First-principles data

MoSn3S4Te4 [Cm], neutral Mo-on-Sn antisite (3-fold site), 24-atom cell
functional: r2SCAN
DOS within ~0.4 eV of E<sub>F</sub>: 0.472 states/eV per atom

HfZr<sub>3</sub>Ti<sub>4</sub>Ge<sub>4</sub> [Amm2]
functional: PET-OMat-S (machine-learned potential)
cell volume per atom: 18.0 A^3/atom

Y<sub>4</sub>C<sub>2</sub>Te [P2<sub>1</sub>/m], neutral C-site vacancy, calculated in a cell of 28 atoms
functional: r2SCAN
mean outward NN displacement Δr around the defect: 0.120 Å
greatest distance moved by any host atom: 0.181 Å

ZrPd3Ge2 [Pmc21], Ti substituting for Zr, 1 in 4
functional: optB88-vdW
DOS within ~0.4 eV of E<sub>F</sub>: 0.595 states/eV per atom

Ca<sub>3</sub>Pd<sub>4</sub>Sn<sub>2</sub> [C2/m], substitutional Ga on the Sn site, 1 out of 8
functional: r2SCAN
substitutional energy: 0.10 eV

(311)-oriented alpha-Po surface, 7.0 Å thick film
functional: r2SCAN
vacuum work function: 4.75 eV

MnCo<sub>2</sub>Pd<sub>3</sub>Ni<sub>9</sub> [Cm]
functional: PET-OMat-S (machine-learned potential)
formation enthalpy: 0.05 eV per atom

BaNi<sub>3</sub>Zn<sub>2</sub> [P6/mmm], neutral Zn-site vacancy, calculated in a cell of 36 atoms
functional: PBEsol
DOS within ~0.4 eV of E<sub>F</sub>: 0.551 states/eV per atom

SrYIr4 [F-43m], Zr substituting for Y, 1 in 4
functional: r2SCAN
a: 7.595 Å
⟨d⟩ from the doped site to its 16 NNs: 3.133 Å
atomic volume change ΔΩ/Ω<sub>0</sub>: -0.717 %

(100)-oriented U<sub>2</sub>Co<sub>2</sub>In surface [P4/mbm], 3.7 Å thick film
functional: HSE06
calculated bandgap energy: 0.00 eV

TaNbWAl<sub>9</sub> [Fmm2], substitutional Si on the Al site (next to 8 Al, 2 Nb, 1 Ta and 1 W), 1 out of 27
functional: r2SCAN
substitutional energy: 0.75 eV

(11-20)-oriented Ta<sub>3</sub>C<sub>2</sub> surface [R-3m], 7.8 Å thick film
functional: HSE06
calculated bandgap energy: 0.00 eV

(001)-oriented Na<sub>2</sub>CdSiSe<sub>4</sub> surface [I-42m], 9.9 Å thick film
functional: HISS
calculated bandgap energy: 0.91 eV

InAl<sub>3</sub>P<sub>3</sub>Sb [R3m]
functional: PET-OMAD-S (machine-learned potential)
frequency of the lowest Γ-point optical mode (negative values denote imaginary frequencies): 43.86 cm^-1

Sr<sub>5</sub>Ta<sub>3</sub>SbO<sub>15</sub> [P3m1]
functional: MACE-MPA-0 (machine-learned potential)
cell volume per atom: 13.9 A^3/atom

CaFeO<sub>2</sub>Cl [C2/m], neutral Fe-site vacancy, pure-element reservoirs, 30-atom supercell
functional: r2SCAN+rVV10
remark: not the ground state; doubtful: it includes the strain energy of another functional's geometry
E<sub>form</sub>: 4.48 eV